Calculations on a polar o-phase (Pca21) HfO2 (101) film with 8 layers of metal ions and vacuum on both sides (polar axis along c, 3 O replaced by NH on each surface per 36 Å² cell) with r²SCAN+rVV10 (remark: not checked against measurements; includes the effect of the field from its faces' net charge; it may have no barrier to the lower form; only metastable) yield an excess energy over the most stable geometry identified for the same slab of 51 meV per cation.